Task: estimate the r2SCAN result for Si on Hf's site next to Si on Hf's site in HfSiO4 (space group I41/amd) (charge -2) (remark: such values missed their lab check, which had only other elements).
Answer: initial-state Hf 4f core-level shift ΔEB with respect to the perfect crystal for the atom at 5.2 Å from the defect centre -1.19 eV

Q: What does HSE06 ΔSCF on r2SCAN geometries give for a Ga atom (with a share of the trapped electrons; neighbours O at 1.85, 1.85 and 1.91 Å; nearest metal Zn at 2.72 Å; 1.6 Å from the defect) at an O vacancy (charge 0; the missing O was bonded to 1 In, 1 Ga and 1 Zn; nearest metals Ga at 1.6 Å, In at 1.6 Å, Zn at 2.0 Å, In at 3.3 Å and Zn at 3.4 Å) in In-Ga-Zn oxide (amorphous, 2:1:2 metal atomic ratio) (remark: not checked against measurements; a learned potential made the glass)?
A: The Ga 2p core-level shift (CLS) from the mean Ga binding energy in the pristine film is -0.06 eV.

Task: estimate the r2SCAN result for bulk Ge (Fd-3m) containing Pb_Ge defects at a site fraction of 0.781% (3.4×10²⁰ cm⁻³) (periodic array of neutral dopants, at the undoped r2SCAN lattice, no spin-orbit coupling, conduction band edge taken at L) (remark: not checked against measurements).
Answer: Γ-valley offset from the conduction band edge in the undoped material -0.062 eV, dopant-induced change in the offset of the zone-center conduction valley from the band edge 0.003 eV, energy above the CBM of the electron valley 0.81 of the way from the zone center to X, without doping 0.346 eV and dopant-induced change in the offset from the band edge of the conduction valley at 0.81 of the Γ–X line -0.002 eV

Q: What does rev-vdW-DF2 give for the reaction MoCp(CO)2(NO)* → MoCp(CO)2* + NO* on Mo(110) precovered with 9.1 CO per nm² (1.75 nm² cell) (remark: this method missed its lab check on clean surfaces' barriers; the barrier may be too high, as the path starts above the reactants' lowest state; the saddle has no imaginary mode on a rigid slab; a lower path, on which other bonds change too, may exist)?
A: The transition-state energy relative to that on the clean surface, both referenced to the gas phase is 2.33 eV.

Q: What does rev-vdW-DF2 give for SiHCl3* dissociation into SiCl3* and H* on Si-terminated Mo3Si(110) with 5.9 preadsorbed I atoms per nm² (1.35 nm² cell) (remark: this method missed its lab check on clean surfaces' barriers; the barrier may be too high, as the path starts above the reactants' lowest state; the layer rearranges into a higher form than its reference, and a lower one may exist; it binds differently on the clean surface; the clean surface's value is doubtful)?
A: The transition-state energy relative to that on the clean surface, both referenced to the gas phase is 1.81 eV.

Q: What does HISS give for a near-interface interstitial O atom in the Al2SiO5-on-GaN(0001) stack (5.4 Å into the GaN from interface 2, the N face, (000-1), of GaN against Al2SiO5, bonded to 4 Ga at charge +2, bonded to 3 Ga at charge -2) (remark: one site in one model; the same calculation in HSE06 missed its lab check)?
A: The effective Hubbard correlation energy U of the defect at charge -1 is -1.61 eV.

Q: What does harmonic transition-state theory on r2SCAN+rVV10//rev-vdW-DF2 give for the step in which adsorbed CHCCCHCHO and adsorbed O react to give adsorbed CHCCCHCO and adsorbed OH on Rh(100) (remark: the same calculation in rev-vdW-DF2 missed its lab check on barriers)?
A: The log10 of the forward rate constant in s⁻¹ at 200 °C, per site at unit coverages is -0.5, the log10 of the forward rate constant in s⁻¹ at 300 °C, per site at unit coverages is 1.8, the log10 of the forward rate constant in s⁻¹ at 400 °C, per site at unit coverages is 3.4 and the log10 kb (s⁻¹ per site, unit coverages) at 300 °C is -2.5.

Q: What does r2SCAN+rVV10 give for polar orthorhombic (Pca21) ZrO2 with Ba on 3.12% of the cation sites and W on 3.12% of the cation sites (stress-free, one quasi-random Zr30BaWO64 cell)?
A: The effective coordination number of O is 3.3 and the mean bond length around O is 2.135 Å.

Task: estimate the HSE06-D3(BJ)//r2SCAN+rVV10 result for the reaction O-H* + Ta(NMe2)5 → O-Ta(NMe2)4* + HNMe2 (first ligand exchange) on hydroxylated monoclinic ZrO2(001) with 7.5×10¹⁴ cm⁻² bridging OH groups (1.07 nm² cell) (remark: r2SCAN+rVV10 missed its lab check on barriers; crowded by its periodic images).
Answer: energy barrier measured from the adsorbed state 0.23 eV, TS energy vs. separated reactants -1.16 eV and Ea,rev (from adsorbed products) 0.68 eV

Q: What does r2SCAN give for an O atom (bonded to 3 Ga; 3.56 Å from the defect) at interstitial H (charge +1; as a hydroxyl; nearest metals Ga at 2.3 Å, Zn at 2.3 Å, Ga at 2.4 Å, Ga at 2.5 Å and In at 2.8 Å) in amorphous In-Ga-Zn oxide (In:Ga:Zn = 1:4:1) (remark: such values missed their lab check; a learned potential made the glass)?
A: The oxygen-17 quadrupolar coupling C_Q is 6.25 MHz and the electric field gradient asymmetry parameter is 0.29.

Q: What does rev-vdW-DF2 give for an ordered monolayer of the silanetriol C11H26O3Si (O-H* + R-Si(OH)3 → O-Si(OH)2R* + H2O, R = undecyl) on fully OH-capped 4H-SiC(0001) surface, one OH per topmost Si (3.49 molecules per nm², 2 per cell) (remark: on the hexagonally stacked one of this polytype's two terraces; the silanes aren't cross-linked)?
A: The gauche defect count of the molecular tails is 0 per cell, the mean molecule–substrate bond count is 1 per molecule and the mean bonding distance between silicon in the molecule and oxygen in the surface is 1.65 Å.

Task: estimate the r2SCAN result for AlN:As (P63mc, [As] = 1.3×10²¹ cm⁻³, 2.78% of N sites) (periodic array of neutral dopants, at the undoped r2SCAN lattice, no spin-orbit coupling) (remark: not checked against measurements).
Answer: CB group velocity divided by that of the pristine host, corrected for supercell folding and taken at the level one electron per impurity atom would reach 0.95, Bloch spectral weight of the unfolded CB where EF would lie if each dopant donated one electron 72 %, As character of the conduction band at the Fermi level corresponding to one electron per dopant 1.0 % and percentage contribution of the replaced atom to the undoped conduction band, at the level it would fill to if each dopant gave one electron 1.0 %

Task: estimate the HSE06 result for a vacant O site near the interface of orthorhombic-phase Hf0.5Zr0.5O2(100) on amorphous Al2O3 (4.6 Å into the orthorhombic Hf0.5Zr0.5O2 from interface 2, at a site bonded to 1 Hf + 2 Zr) (remark: one site in one model; this method missed its lab check).
Answer: trap level Et(+2/+1) referenced to EV of orthorhombic Hf0.5Zr0.5O2 3.60 eV, thermodynamic (+2/+1) charge-state transition level below the CB minimum of orthorhombic-phase Hf0.5Zr0.5O2 1.97 eV, +2/+1 CTL referenced to the VBM of amorphous Al2O3 3.03 eV, trap level (+2/+1) below EC of a-Al2O3 2.41 eV, trap level Et(+1/0) referenced to EV of orthorhombic Hf0.5Zr0.5O2 4.09 eV and thermodynamic (+1/0) charge-state transition level below the CB minimum of orthorhombic-phase Hf0.5Zr0.5O2 1.47 eV

Q: What does HSE06 give for manganese replacing gallium paired with sulfur replacing nitrogen (Mn_Ga–S_N) in wurtzite gallium mononitride (charge +1, spin 2, about Cs symmetry, nucleus: Ga with 4 N at 1.94 to 1.96 Å, 3.29 Å from the atom with the most spin, mean of 2 alike)?
A: The atomic spin population (Voronoi partitioning) is 0.008 electrons, the Ns↑ − Ns↓ in the atom's PAW sphere is 0.004 electrons and the spin-up minus spin-down p occupation in the atom's PAW sphere is 0.005 electrons.

Task: estimate the r2SCAN+rVV10 result for the band of the antisymmetric N-H stretch of hydrogen-bonded NH2 bonded to Si (one mode per cell) at the reacting site before the step N-H* + SiMe3(NMe2) → N-SiMe3* + HNMe2 on amorphous Si3N4 with 4.3 NH2 and 4.3 NH per nm² (1.2 nm² cell) (remark: such values missed their lab check in r2SCAN+rVV10; one small patch, and a learned potential made the glass).
Answer: band position (harmonic approximation) 3643 cm^-1 and harmonic freq. (deuterated, H → D) 2690 cm^-1

Q: What does LAK with a full core hole on r2SCAN geometries give for an O atom (neighbours Zn at 2.04 Å (which has 4 O), In at 2.14 Å (6 O), In at 2.17 Å (6 O), In at 2.21 Å (6 O)) in a-InZnO (In:Zn = 2:1) (defect-free, quenched sample 8, 1 eV broadening, energy scale calibrated to ZnO's measured peak) (remark: such values missed their lab check; a learned potential made the glass)?
A: The leading-edge position of the O K-edge XAS at σ_abs = 0.25 Mb is 531.76 eV, the centre of gravity of the oxygen K-edge X-ray absorption spectrum over 528–548 eV is 538.41 eV, the location of the 1st of 3 maxima in the O K-edge absorption cross-section is 533.6 eV, the O K-edge absorption peak energy (2nd of 3 peaks) is 535.9 eV and the photon energy at the 3rd of 3 O K-edge absorption maxima is 537.9 eV.